{"compound": "monoclinic Cu₅Ni₂Co", "space_group": "Pm, No. 6", "system": "neutral missing Cu atom (next to 10 Cu and 2 Ni), supercell of 32 atoms", "method": "DFT-r2SCAN", "DOS near E_F (about ±0.4 eV) [states/eV per atom]": 0.668, "spin polarisation near the Fermi level [%]": -51.77, "net spin magnetization integrated over the cell [μB]": 11.78, "maximum site-projected spin moment [μB]": 2.019}
{"compound": "orthorhombic CuLaBaS₂Se", "space_group": "Cmcm, No. 63", "system": "neutral Cu on the S site, 36-atom cell, μ_i = μ_i(pure element)", "method": "r²SCAN+D3(BJ)", "energy of formation [eV]": 5.63}
{"compound": "hexagonal Cr₅Ge₃C", "space_group": "P6₃/mcm, No. 193", "system": "B incorporated on the C sublattice, doped with 16.7% boron", "method": "DFT-PBEsol", "cell length a [angstrom]": 7.013, "c-axis lattice parameter [angstrom]": 4.896, "mean distance between the dopant and its 6 nearest neighbours [angstrom]": 2.050, "relative change in volume per atom [%]": 0.067}
{"compound": "hexagonal Al₄Zr₅", "space_group": "P6₃/mcm, No. 193", "system": "Sn incorporated on the Al sublattice (13-fold site), sublattice concentration 1/16", "method": "DFT-r2SCAN", "DOS near E_F (about ±0.4 eV) [states/eV per atom]": 0.804}
{"compound": "6H-zinc sulfide", "space_group": "P6₃mc, No. 186", "system": "neutral missing S atom (site 2 of 3), supercell of 36 atoms", "method": "DFT-HSE06", "calculated largest gap near E_F [eV]": 2.958, "calculated electronic gap between occupied and empty levels [eV]": 2.958, "measured": "undoped ZnS (6H, P63mc): band gap = 3.84 eV"}
{"compound": "YAP (yttrium orthoaluminate)", "system": "Zn incorporated on the Al sublattice, sublattice concentration 1/8", "method": "DFT-PBEsol", "net spin magnetization integrated over the cell [μB]": 1, "maximum site-projected spin moment [μB]": 0.139}
{"compound": "V2Pt", "space_group": "Fmmm", "system": "(001) surface, 5.9 Å film", "method": "MGGAC", "DOS near E_F (about ±0.2 eV) [states/eV per atom]": 1.254}
{"compound": "SrMgZn", "space_group": "P4/nmm", "system": "(101) surface, 7.9 Å film", "method": "PBEsol+D3(BJ)", "vacuum work function [eV]": 3.38}
{"compound": "W2Rh9Ga", "space_group": "P4/mmm", "system": "Ta substituting for W, 1 in 8", "method": "r²SCAN+SOC", "DOS near E_F (about ±0.4 eV) [states/eV per atom]": 0.658}
{"compound": "trigonal In₃Au₃Ni₃Pd", "space_group": "P3m1, No. 156", "system": "neutral missing Au atom (next to 3 Au, 3 In and 5 Ni), 30-atom cell, μ_i = μ_i(pure element)", "method": "optB88-vdW", "remark": "doubtful: it includes the strain energy of another functional's geometry", "energy of formation [eV]": 1.36}
{"compound": "monoclinic tungsten diarsenide (WAs₂)", "space_group": "C2/m, No. 12", "system": "Br incorporated on the As sublattice (6-fold site), doped with 12.5% bromine", "method": "DFT-HSE06", "DOS near E_F (about ±0.4 eV) [states/eV per atom]": 0.276}
{"compound": "monoclinic tungsten difluoride dioxide (WO₂F₂)", "space_group": "Cc, No. 9", "system": "two-dimensional structure, layer count 2", "method": "r²SCAN+rVV10", "ionization energy [eV]": 9.18}
{"compound": "rhombohedral Co₂RuLa", "space_group": "R3m, No. 160", "method": "AM05", "calculated band-gap energy [eV]": 0.00}
{"compound": "monoclinic Mo₃Si₄Ge₂", "space_group": "C2, No. 5", "method": "vdW-DF3-opt1", "formation energy from the elements [eV atom⁻¹]": -0.32}
{"compound": "CdHgZnTe3", "space_group": "P3m1", "system": "Ga substituting for Zn (site 2 of 2), 1 in 8", "method": "DFT-PBEsol", "remark": "doubtful: the moment doesn't fit the electron count, so bands are partly filled on this k-mesh", "net spin magnetization integrated over the cell [μB]": 0.556, "maximum site-projected spin moment [μB]": 0.116}
{"compound": "tetragonal NiPt₂Mg", "space_group": "I4/mmm, No. 139", "method": "DFT-PBEsol", "bulk modulus K [GPa]": 187}